Task: estimate the PBEsol result for cubic PbTiO3 (space group No. 221) (with the lattice vectors of BaTiO3).
Answer: softest optical mode frequency at q = 0 (negative if unstable) -207.9 cm⁻¹

Task: estimate the HSE06@PBE result for CsLaMoO5 (space group P4/nmm) (at 6 GPa).
Answer: calculated E_g^dir 5.075 eV

Task: estimate the HSE06@PBE result for an isolated sheet of SnS2.
Answer: calculated E_g^dir 2.720 eV

Q: What does PBE give for K2CdSe2O6 (space group R-3m) (-1% biaxial strain in the (0001) plane)?
A: The strain component in the direction normal to (0001) is 0.701 %.

Q: What does WC give for SnGe6Si (space group No. 160)?
A: The D(E) averaged from about 0.2 eV below to about 0.2 eV above E_F is 0.031 states/eV per atom.

Task: estimate the PBE+U result for NaSbMn2O6 (space group P4mm).
Answer: maximum local spin moment 3.220 μ_B

Task: estimate the LDA result for an isolated sheet of WS2 (+1.5% in-plane biaxial strain).
Answer: avg. NN distance r_NN 2.393 angstrom, thickness d from the bottommost to the topmost atom 3.084 angstrom, minimum first-shell distance around W 2.393 angstrom and first-shell W bond distance (max.) 2.393 angstrom

Task: estimate the TPSS result for La2ZnMo3O10 (space group No. 119).
Answer: D(E) averaged from about 0.4 eV below to about 0.4 eV above E_F 0.441 states/eV per atom, spin polarization near E_F 28.74 % and maximum local spin moment 0.687 μ_B